Relaxed structures from a DFT study of a 5-layer stack of H-MoTe2 in AbA BcB CaC BcB CaC stacking; sites lettered from the bottom, anions in capitals

They can include metastable forms, forms that only their symmetry keeps from distorting, and reference structures, such as a clean host or a free molecule. Many lattices were held, and may come from another functional.

A free-standing sheet (5 Mo and 10 Te atoms), relaxed in r2SCAN+rVV10:
15
Lattice="3.0624 -1.7681 0 3.0624 1.7681 0 0 0 45" pbc="T T F"
Te 0 0 6.386
Mo 2.042 0 8.183
Te 0 0 9.983
Te 2.042 0 13.546
Mo 4.083 0 15.343
Te 2.042 0 17.143
Te 4.083 0 20.699
Mo 0 0 22.498
Te 4.083 0 24.296
Te 2.042 0 27.856
Mo 4.083 0 29.655
Te 2.042 0 31.453
Te 4.083 0 35.021
Mo 0 0 36.82
Te 4.083 0 38.618

A free-standing sheet (5 Mo and 10 Te atoms), relaxed in rev-vdW-DF2:
15
Lattice="3.0509 -1.7614 0 3.0509 1.7614 0 0 0 45" pbc="T T F"
Te 0 0 6.533
Mo 2.034 0 8.347
Te 0 0 10.167
Te 2.034 0 13.603
Mo 4.068 0 15.419
Te 2.034 0 17.239
Te 4.068 0 20.68
Mo 0 0 22.497
Te 4.068 0 24.315
Te 2.034 0 27.76
Mo 4.068 0 29.578
Te 2.034 0 31.396
Te 4.068 0 34.839
Mo 0 0 36.656
Te 4.068 0 38.472

A free-standing sheet (5 Mo and 10 Te atoms), relaxed in optB86b-vdW:
15
Lattice="3.047 -1.7592 0 3.047 1.7592 0 0 0 45" pbc="T T F"
Te 0 0 6.517
Mo 2.031 0 8.332
Te 0 0 10.152
Te 2.031 0 13.596
Mo 4.063 0 15.412
Te 2.031 0 17.233
Te 4.063 0 20.68
Mo 0 0 22.498
Te 4.063 0 24.316
Te 2.031 0 27.766
Mo 4.063 0 29.585
Te 2.031 0 31.404
Te 4.063 0 34.852
Mo 0 0 36.67
Te 4.063 0 38.487

A free-standing sheet (5 Mo and 10 Te atoms), relaxed in LDA:
15
Lattice="3.0005 -1.7324 0 3.0005 1.7324 0 0 0 45" pbc="T T F"
Te 0 0 6.816
Mo 2 0 8.615
Te 0 0 10.42
Te 2 0 13.75
Mo 4.001 0 15.55
Te 2 0 17.356
Te 4.001 0 20.695
Mo 0 0 22.498
Te 4.001 0 24.3
Te 2 0 27.643
Mo 4.001 0 29.446
Te 2 0 31.25
Te 4.001 0 34.584
Mo 0 0 36.386
Te 4.001 0 38.188
